Calculated properties

1. Ca2InCuP2 in P-6m2, no. 187, cell parameters taken from Ca2AuCuP2: DFT-HSE06 N(E) within ~0.2 eV of E_F 0.361 states/eV per atom
2. Sr2AuGe in Amm2, no. 38: DFT-HSE06 N(E) within ~0.2 eV of E_F 0.514 states/eV per atom, average v_F 4.034 10⁵ m/s
3. ε-W2C: LDA (VWN) N(E) within ~0.2 eV of E_F 0.578 states/eV per atom
4. Sn2Si2CGe3 in Pmm2, no. 25: HISS N(E) within ~0.2 eV of E_F 0.024 states/eV per atom
5. Sn3Te2Se in R32, no. 155: DFT-r2SCAN N(E) within ~0.2 eV of E_F 0.325 states/eV per atom
6. ZrS2 in P63mc, on the lattice of VS2: rVV10 N(E) within ~0.2 eV of E_F 0.288 states/eV per atom
7. MnNiAl in P4/nmm, no. 129: optB88-vdW+SOC N(E) within ~0.2 eV of E_F 0.857 states/eV per atom
8. ZrTiCo2Cu2In2 in P-4m2: DFT-PBEsol N(E) within ~0.2 eV of E_F 0.909 states/eV per atom
9. BaSi2 in P6/mmm, no. 191, -0.5% strain applied along the [11-20] axis: DFT (LDA) N(E) within ~0.2 eV of E_F 0.561 states/eV per atom, average v_F 5.484 10⁵ m/s, strain energy 0.016 meV per atom, longitudinal stress in uniaxial tension (+) or compression (−) -0.107 GPa
10. SrCaBr2 in R-3m, -1.5% uniaxial strain along [1-100]: optB86b-vdW N(E) within ~0.2 eV of E_F 0.603 states/eV per atom, average v_F 3.322 10⁵ m/s
11. La2NiGe3 in Pmm2, no. 25: r²SCAN+rVV10 N(E) within ~0.2 eV of E_F 0.456 states/eV per atom
12. SrAgBi in I41md: DFT (LDA) N(E) within ~0.2 eV of E_F 0.326 states/eV per atom